First-principles data

Q: What does hybrid DFT (HSE06) give for a (1 0 1)-oriented surface of strontium tin sulfide (Sr3SnS4) (space group I4/mmm) (outermost layer a half layer of SnS, subsurface SrS, from the bulk band edges)?
A: The ionisation energy is 4.37 eV.

Q: What does DFT (r2SCAN) give for a (0 1 1)-oriented surface of silver palladium rhodium oxide (AgPdRhO4) (space group Imma) (outermost layer a half layer of Pd, subsurface Ag, from the bulk band edges)?
A: The ionisation energy is 4.61 eV.

Q: What does hybrid DFT (HSE06) give for a (11-20)-oriented surface of willemite (Zn2SiO4) (outermost layer a half layer of O, subsurface 2 O and Zn2Si, from the bulk band edges)?
A: The ionisation energy is 8.84 eV.

Q: What does hybrid DFT (HSE06) give for a (1 1 1)-oriented surface of SiO2 (space group I-43m) (outermost layer a half layer of O, subsurface Si2O, from the bulk band edges)?
A: The ionisation energy is 10.46 eV.
When SiO2 (amorphous) is measured, the ionisation energy is 9.4 eV.

Q: What does hybrid DFT (HSE06) give for a (1 0 0)-oriented surface of SrMo2O2(P2O7)2 (space group P2_1/c) (outermost layer O, subsurface a half layer of O, O, Mo and P, from the bulk band edges)?
A: The ionisation energy is 8.74 eV.

Q: What does DFT (r2SCAN) give for a (1 1 0)-oriented surface of magnesium zinc sulfide (MgZnS2) (space group Pna2_1) (outermost layer MgS, subsurface ZnS, from the bulk band edges)?
A: The ionisation energy is 6.45 eV.

Q: What does DFT (r2SCAN) give for a (1 1 0)-oriented surface of Cu2MnGeS4 (space group Pmn2_1) (outermost layer MnS, subsurface CuS, from the bulk band edges)?
A: The ionisation energy is 5.11 eV.

Q: What does hybrid DFT (HSE06) give for a (0 1 0)-oriented surface of Dy2Co(SO4)2(TeO3)2 (space group P-1) (outermost layer O, subsurface O and OTe, from the bulk band edges) (remark: 4f levels left out)?
A: The ionisation energy is 7.50 eV.